Computed values

K$_2$InBiCl$_6$ (R3), under +1.12% shear between [11-20] and [0001]
functional: BEEF-vdW
computed band gap: 2.90 eV

TaTi$_5$C$_3$ (R3)
functional: r²SCAN
computed band gap: 0.00 eV

Ba$_2$GaO$_4$ (I4/mmm)
functional: HSEsol
computed band gap: 0.00 eV

RbMgAuS$_2$ (Cmme)
functional: HSE
computed band gap: 3.08 eV

Ga$_5$C$_3$N (P6$_3$mc)
functional: HISS
computed band gap: 1.69 eV

ordered Mo$_{0.25}$W$_{0.75}$O$_3$ (Pm), under biaxial strain of +1.6% in the (001) plane
functional: r²SCAN
remark: doubtful: two programs disagree under PBEsol
computed band gap: 1.22 eV

Sn2HfSiO6 (R3)
functional: PBEsol+SOC
computed band gap: 2.05 eV

LiBaScP$_2$ (I-4m2)
functional: r2SCAN0
computed band gap: 2.24 eV

La$_2$Rh$_2$Ag (P2/m), under biaxial strain of -2.4% in the (001) plane
functional: HSE12s
computed band gap: 0.00 eV

τ-manganese aluminum, uniaxial strain ∥ [100]: +1%
functional: HISS
computed band gap: 0.00 eV

PbS2 (I4/mcm)
functional: r2SCAN+SOC
remark: doubtful: the gap is so narrow that the bands may be crossed or inverted
computed band gap: 0.02 eV

Sr$_2$PdAg (R3m)
functional: HSE
computed band gap: 0.00 eV